Computed values

Crystal & Space group & Theory & Remark & Top optical phonon [cm-1] \\
\hline
silver hydrogen fluoride (AgHF2) & P63/mmc & DFT (PBEsol) & without LO-TO splitting & 2130 \\
Rb2SnBr2I2 & I4/mmm & PET-OMAD-S (machine-learned potential) & without LO-TO splitting & 99 \\
Pb3La4 & R-3 & r2SCAN meta-GGA & doubtful; without LO-TO splitting & 124 \\
ZnFeNb2 & P4/mmm & MACE-MPA-0 (machine-learned potential) & without LO-TO splitting & 210 \\
CuAg2Co & P4/mmm & DFT (PBEsol) & without LO-TO splitting & 223 \\
Zn4PbS3Se2 & Imm2 & PET-MAD-S 1.6 (machine-learned potential) & without LO-TO splitting & 307 \\
Zn2Co9Fe & P4/mmm & PET-OMat-S (machine-learned potential) & without LO-TO splitting & 263 \\
Pt3FeB4 & Pmm2 & MACE-MPA-0 (machine-learned potential) & without LO-TO splitting & 616 \\
BiSb3S3Te3 & Imm2 & MACE-MPA-0 (machine-learned potential) & doubtful: it relaxed to a cell whose proportions differ from the given one's by over 8%; without LO-TO splitting & 227 \\
CoTaGe2 & P4/nmm & SevenNet-0 (machine-learned potential) & without LO-TO splitting & 259 \\
MnNiAl2 & P4/mmm & r2SCAN meta-GGA & without LO-TO splitting & 324 \\
Cu2NiCo2 & C2/m & EAM (force field) & without LO-TO splitting & 294 \\